Calculations on a polar orthorhombic Hf$_{0.5}$Zr$_{0.5}$O$_2$(111) thin film (space group Pca2_1) with rhodium (111) top and bottom electrodes shorted together (6 cation planes thick, ordered alloy, fcc Rh strained to fit the film, abrupt single-domain model, polarization counted from cubic fluorite, with 1/2 H added for each outermost cation at its top interface, polarized toward the top interface) with r2SCAN+rVV10 (remark: not checked against measurements) yield an out-of-plane zero-field polarization of the structure at the film center, relative to cubic fluorite of 33.7 μC cm⁻², an electric displacement field at the center of the film of 34.1 μC cm⁻², an ε$_{zz}$ at the film center (relative to bulk at the same in-plane lattice) of 0.0 % and an average out-of-plane polar displacement of cations relative to anions in the bulk of 0.17 Å.